First-principles data

CsTl<sub>2</sub>IrBr<sub>8</sub> in P2/m
functional: r²SCAN+rVV10
net magnetic moment μ: 0.1 μB/atom

Ce<sub>2</sub>Co<sub>15</sub>Al<sub>2</sub> in R-3m
functional: r²SCAN
net magnetic moment μ: 1.1 μB/atom

YScTe<sub>2</sub> in R3m
functional: r²SCAN+rVV10
net magnetic moment μ: 0.0 μB/atom

Ni<sub>2</sub>Co<sub>3</sub>Te<sub>3</sub>O<sub>16</sub> in Cm
functional: r²SCAN+U
net magnetic moment μ: 0.2 μB/atom

Na2Mn2TaSe6 in C2/m
functional: r²SCAN
net magnetic moment μ: 0.0 μB/atom

C15 SrRh<sub>2</sub>
functional: r²SCAN
net magnetic moment μ: 0.2 μB/atom

HfTa<sub>2</sub>Te<sub>6</sub> in C2/m
functional: r²SCAN+rVV10
net magnetic moment μ: 0.1 μB/atom

K3NiOs2O9 in P-3m1
functional: r²SCAN+U
net magnetic moment μ: 0.0 μB/atom

Sc<sub>3</sub>Fe<sub>7</sub>Co<sub>2</sub> in R-3m
functional: r²SCAN
net magnetic moment μ: 1.5 μB/atom

Mn<sub>2</sub>Fe<sub>3</sub>Ga<sub>3</sub> in Pmmm
functional: r²SCAN
net magnetic moment μ: 1.7 μB/atom

WRuPt<sub>4</sub> in C2/m
functional: r²SCAN
net magnetic moment μ: 0.1 μB/atom

SrMgCo<sub>2</sub>F<sub>8</sub> in P2/m
functional: r²SCAN+U
net magnetic moment μ: 0.0 μB/atom